First-principles data

With DFT (PBEsol), we obtain for a Si self-interstitial in tetragonal lanthanum disilicide (LaSi₂) (space group I4₁/amd) (remark: the same calculation in r2SCAN missed its lab check on diffusion in compounds; a lower path may exist) a diffusion barrier within the basal plane with the lowest metastable state along the pathway as the energy zero of -0.32 eV and a diffusion barrier along [001] with the lowest metastable state along the pathway as the energy zero of 0.17 eV.